Calculated properties

r²SCAN gives an O atom (bonded to 3 In and 1 Ga at 2.00 to 2.31 Å) in amorphous indium gallium oxide with an atomic In:Ga ratio of 2:1 (defect-free, quenched sample 3) (remark: such values missed their lab check; a learned potential made the glass) a ¹⁷O quadrupole coupling constant (C_Q) of -1.64 MHz and an asymmetry parameter η of the electric field gradient tensor of 0.84. HSE06 on r²SCAN geometries gives an O atom (bonded to 2 Ga and 2 Zn; 3.18 Å from the defect) at an O vacancy holding two H (charge +2; as one H on metal and a hydroxyl; the missing O was bonded to 2 Ga and 1 Zn; nearest metals Ga at 1.8 Å, Ga at 1.9 Å, Zn at 2.6 Å, Zn at 3.2 Å and Ga at 3.4 Å) in amorphous In-Ga-Zn-O (In:Ga:Zn = 1:3:6) (remark: such values missed their lab check; a learned potential made the glass) a ¹⁷O quadrupole coupling constant (C_Q) of 2.45 MHz. RPBE//rev-vdW-DF2 predicts that the reaction (CH3)2NNH2* → N(CH3)2* + NH2* on Ir(111) precovered with 1.9 (MeCp) per nm² (1.61 nm² cell) has an Ea from the adsorbed reactant of 0.61 eV. DD-r²SCAN predicts that an iron substitutional on lanthanum in hexagonal lanthanum oxide (P-3m1, no. 164) (net spin 6 μB at charge +3 and 7 μB at charge +2, in a metastable form at charge +3) (remark: the same atoms are lower as another defect; may be a broken-symmetry spin state) has a mass-weighted atomic displacement between the relaxed +3 and +2 charge states of 3.37 amu^½ Å and a peak atomic displacement for the +3/+2 charge-state pair of 0.13 Å. LAK with a full core hole on r²SCAN geometries predicts that an O atom (of a hydroxyl; neighbours Zn at 2.02 Å (which has 4 O), In at 2.16 Å (5 O), In at 2.34 Å (6 O); H at 1.010 Å; 1.01 Å from the defect) at interstitial H (charge +1; as a hydroxyl; nearest metals Zn at 2.4 Å, Zn at 2.6 Å, Zn at 2.6 Å, In at 2.7 Å and In at 2.8 Å) in amorphous indium zinc oxide with an atomic In:Zn ratio of 1:2 (remark: such values missed their lab check; a learned potential made the glass) has an O K-edge XAS onset shift vs. the same atom in the defect-free structure of 1.64 eV and a defect-induced shift of the same atom's O K-edge absorption centroid of 1.14 eV. GGA-PBEsol predicts that Rh/m-WO3(001) (single adatom, clean surface) (unreacted with the surface) (remark: the same calculation in r2SCAN+rVV10 missed its lab check) has a single-atom adsorption strength relative to the gas-phase atom (higher = more strongly bound) of 3.92 eV. HSE06+D3(BJ)//r²SCAN+rVV10 gives a 2-atom zinc nucleus on the clean GaAs(110) surface (unreacted with the surface) (remark: the same calculation in r2SCAN+rVV10 missed its lab check) an energy of the heaped or upright form relative to the flat-lying form of 0.36 eV. r²SCAN predicts that a Zn atom (neighbours O at 1.93, 2.00 and 2.01 Å; H at 1.59 Å; nearest metal Zn at 2.74 Å; 1.59 Å from the defect) at an O vacancy holding one H (charge -1; as H on metal; the missing O was bonded to 1 Ga and 3 Zn; nearest metals Ga at 1.7 Å, Zn at 1.9 Å, Zn at 2.1 Å, Zn at 2.3 Å and Ga at 3.5 Å) in amorphous gallium zinc oxide with an atomic Ga:Zn ratio of 1:2 (remark: not checked against measurements; a learned potential made the glass; metals trap two of the electrons, and in HSE06 such forms are almost never as stable as charge +1; without the cell's charged background, about 0.2 eV higher per unit of positive charge; with the core hole its sign may differ) has a Zn 1s XPS binding energy shift (initial-state approximation) referenced to the mean of all Zn sites in the defect-free film of 0.35 eV and a Zn 1s binding energy shift in the initial-state approximation, relative to the same atom without the defect of -0.08 eV. HSE06 on r²SCAN geometries gives a Ga atom (bonded to 4 O; 3.37 Å from the defect) at interstitial H (charge -1; as H on metal; nearest metals Ga at 1.5 Å, Ga at 2.8 Å, Ga at 3.0 Å, Ga at 3.3 Å and In at 3.4 Å) in amorphous In-Ga oxide (In:Ga = 1:2) (remark: such values missed their lab check; a learned potential made the glass; usually not the lowest form at this charge; the sign means little, as η is near 1) a ⁷¹Ga QCC (C_Q) of 16.0 MHz. TASK on r²SCAN geometries gives SrTiO3 in the cubic Pm-3m structure with 6.25% of the Ti atoms replaced by Hf (1.0×10²¹ cm⁻³) (periodic array of neutral dopants, at the undoped r2SCAN lattice, no spin-orbit coupling) (remark: not checked against measurements; forms that distort the whole host were lower) a doped-to-undoped conduction band velocity ratio at the filling level for one electron per dopant, corrected for supercell band folding of 1, a retained spectral weight (unfolded conduction band, at the level for 1 electron/dopant) of 76 %, a Hf character of the CB (at EF for 1 e⁻ per dopant) of 1.0 % and a projection of the pristine host conduction band onto the atom the dopant replaces, at the Fermi energy assuming one electron per dopant of 6.1 %. HSE predicts that a Si atom (bonded to 3 C at 1.84 to 1.87 Å and 1 O at 1.84 Å; 1.9 Å from the defect's centre; 2.3 Å into the 4H-SiC from the interface) at a C vacancy (charge +2; 2.2 Å into the 4H-SiC from the interface) in a stack of SiO2 on (11-20) 4H-SiC (remark: one small model of the interface; atoms move off their sites) has an IAO partial charge on Si in the ground state of 1.18 e. ωB97M-V//ωB97X-D3(BJ) gives the gas-phase insertion Si(CH3)3(N(CH3)2) + GeH2 → CH3GeH2Si(CH3)2N(CH3)CH3 (remark: this method missed its lab check on activation energies) a H(TS) − H(separated reactants) at 298 K on the singlet (S = 0) surface of 52.7 kJ/mol. r²SCAN+rVV10 predicts that SiH2(NEt2)2 adsorbed on Ge(100)-(2×1), with one H on each dimer atom (coverage 0.39 per nm², intact) (remark: not checked against measurements) has an electronic adsorption energy ΔE_ads, exothermic negative of -0.61 eV. HSE predicts that a dangling bond on an As atom bonded to three Ga, near the HfO2–GaAs(110) interface (1.2 Å into the GaAs from interface 2, the lower (110) face of GaAs against HfO2, total charge 0, reaction: As• + H2O → As-OH + H) (remark: one path at one site in one model; the released atom ends up bonded, not free; an end point may not be fully relaxed; the end is hardly a minimum; the climb out of an intermediate well exceeds this barrier; more than one step, with one saddle converged; not checked against measurements) has a backward barrier of 0.01 eV. r²SCAN+rVV10//rev-vdW-DF2 gives Al(CH3)3 adsorbed on Al/Ir-terminated IrAl(110) precovered with 7.8 CH3 per nm² (1.02 nm² cell) (remark: the same calculation in rev-vdW-DF2 missed its lab check on clean surfaces; an adsorbed state may be short-lived) an adsorbate binding energy (negative = attractive) of -0.56 eV. HSE gives a nitrogen substitutional on oxygen neighboring a gallium substitutional on magnesium in MgO (magnesium oxide) (in its lowest form at each charge) (remark: not checked against measurements) an Ω_rel for q = +1 with EF at the valence-band maximum of 2.2 Å^3 and a relaxation volume at charge +1, Fermi level at the bottom of the conduction band of 12.5 Å^3. r²SCAN ΔSCF predicts that a vacant oxygen site neighboring a nitrogen substitutional on oxygen in zircon (ZrSiO4) (charge -1, atom: Zr with 1 N at 2.12 Å and 6 O at 2.16 to 2.31 Å, 2.1 Å from the defect) (remark: such values missed their lab check, which had only other elements) has a Zr 3d BE shift vs. pristine crystal of -1.15 eV, a Zr 3d BE shift due to initial-state effects, relative to the perfect lattice of -0.74 eV and a final-state contribution to the Zr 3d core-level shift relative to the perfect crystal of -0.41 eV. PBE0-D3(BJ)//ωB97X-D3(BJ) predicts that the gas-phase dissociative ionization e⁻ + S(OH)(OtBu) → S(OtBu)⁺ (as loosely held pieces) + OH + 2 e⁻ (remark: not checked against measurements) has a thermochemical threshold at 0 K of 10.81 eV. optB88-vdW//rev-vdW-DF2 predicts that CCHCHCO/Pt(111) (remark: the same calculation in rev-vdW-DF2 missed its lab check) has a ΔE_form with CH4, H2O and H2 gases as the energy reference of 4.64 eV. PBEsol ΔSCF on r²SCAN geometries gives a phosphorus substitutional on silicon neighboring a beryllium substitutional on silicon in 4H-silicon carbide (4H polytype, charge -1, on the Si site with 4 C at 1.88 to 1.89 Å and the Si site with 4 C at 1.89 to 1.90 Å, atom: C with 1 P at 1.76 Å, 2 Si at 1.87 Å and 1 Be at 1.97 Å, 1.8 Å from the defect) (remark: such values missed their lab check) a C 1s XPS chemical shift vs. the equivalent site in the defect-free crystal of -0.49 eV and a C 1s core-level binding energy shift relative to the average over C sites in the perfect crystal of -0.51 eV. PBEsol ΔSCF on r²SCAN+rVV10 geometries gives a surface O atom (bonded to 2 Al, and to Ta of the adsorbate; accepting an H bond from O; level with the adsorbate-free surface's top heavy atom) beside the adsorbed product of the step O-H* + Ta(NtBu)(NEt2)3 → O-Ta(NtBu)(NEt2)2* + HNEt2 on hydroxyl-covered (0001) face of alpha-Al2O3 bearing 15.3 bridged OH groups per square nanometre (coverage 0.73 per nm²) (remark: its lab check passed, but had no case like this; the product may have lower forms) an O 1s core-level binding energy (CLBE, from the surface's pre-adsorption vacuum level, aligned to one measured peak) of 533.76 eV and an O 1s CLS relative to the substrate component of -0.58 eV. HSE06 ΔSCF gives a Si atom (bonded to 2 Si at 2.33 Å and 2 Ge at 2.38 to 2.39 Å; 2.7 Å from the defect's centre; 7.8 Å into the Si0.5Ge0.5 from the interface) at interstitial H (charge -1; 7.5 Å into the Si0.5Ge0.5 from the interface) in a stack of coherent epitaxial Si0.5Ge0.5 film on Si(001) (remark: atoms' shifts narrowly missed their lab check; one small model of the interface; the frozen core made Si's shifts 12% too large in test molecules) a Si 2p BE shift (reference: mean line position inside defect-free Si0.5Ge0.5) of -0.44 eV. rev-vdW-DF2 gives an ordered monolayer of the sulfonic acid C6H6O3S (R-SO3H → RSO3* + ½ H2, R = phenyl) on clean Au(111) (3.43 molecules per nm², 1 per cell) (remark: not checked against measurements; without the herringbone reconstruction) a reaction energy per molecule relative to the uncoated surface and gas-phase molecules (negative = favorable) of -0.32 eV, a grafting energy per unit area from the vapour onto the ungrafted surface (negative = favourable) of -1.1 eV/nm² and a work function of the unfunctionalized surface of 5.47 eV. G0W0@ωB97X-D3(BJ)//ωB97X-D3(BJ) gives gaseous SnCl(OH)2 (name: chlorodihydroxotin) (remark: not checked against measurements) a binding energy of occupied level 13, counted from the highest, with levels of like energy grouped of 24.8 eV, a binding energy of occupied level 14, counted from the highest, with levels of like energy grouped of 30.5 eV and a binding energy of occupied level 15, counted from the highest, with levels of like energy grouped of 30.9 eV.